Simulation summary

| Crystal | Space group | Case | Functional | Result |
|---|---|---|---|---|
| InY3O6 | R-3 | - | HSE06 | lattice parameter a 9.495 Å; c 11.06 Å |
| Mn4NbTi3 | Pmmm | Cd replacing Mn (next to 4 Nb and 4 Ti), x_Cd = 12.5% | PBEsol | lattice parameter a 3.016 Å; b 4.392 Å; c 8.239 Å; average of the 8 shortest interatomic distances from the doping site 2.687 Å; ΔV_atom/V_atom 4.983 % |
| RuLa2SrO6 | R-3 | N replacing O, substitution level 1/24 | HSE06 | lattice parameter a 6.091 Å; c 13.80 Å; mean distance between the dopant and the closest atom 1.824 Å; ΔV_atom/V_atom 0.361 % |
| WLuO4 | P2/c | Re replacing W, substitution level 1/4 | r2SCAN | lattice parameter a 5.028 Å; b 5.512 Å; c 5.210 Å; average of the 6 shortest interatomic distances from the doping site 2.034 Å; ΔV_atom/V_atom 1.352 % |
| Zn8Ru3Y3 | C2/m | Mn replacing Ru (8-fold site), substitution level 1/6 | PBEsol | lattice parameter a 13.15 Å; b 8.886 Å; c 4.238 Å; average of the 8 shortest interatomic distances from the doping site 2.534 Å; ΔV_atom/V_atom -0.252 % |
| AuNb2C | R-3m | - | r2SCAN | lattice parameter a 3.165 Å; c 20.80 Å |
| InPt4Ce | F-43m | - | r2SCAN | lattice parameter a 7.621 Å; mass density 15.53 g cm⁻³; mean nearest-neighbour (NN) spacing 2.841 Å; average nearest-neighbor distance around Ce (CN = 16) 3.196 Å |
| TiZr2GeO8 | Cmmm | P replacing O (next to 1 Ge and 2 Zr), substitution level 1/32 | HSE06 | lattice parameter a 6.650 Å; b 6.664 Å; c 6.267 Å; average of the 3 shortest interatomic distances from the doping site 2.376 Å; ΔV_atom/V_atom 2.696 % |